Calculated properties

According to r2SCAN, YSc2B6 [P6/mmm] has a mass that the first step takes up as Mg of 4.5 %.

At the r2SCAN level, Ti₄Al₂O [P3̄m1] shows a mass that the first step takes up as Mg of 4.6 %.